DFT results

Q: What does hybrid DFT (HSE06) give for an Al–La defect pair (Al_{Hf}–La_{Hf}) in baddeleyite-type hafnia (charge -1, spin 1/2, about C1 symmetry, nucleus: Hf with 7 O at 2.06 to 2.21 Å, 3.06 Å from the atom with the most spin) (remark: this charge is never the stable one)?
A: The net spin on the atom (in its Voronoi cell) is -0.006 electrons and the net d spin on the atom (in its PAW sphere) is -0.005 electrons.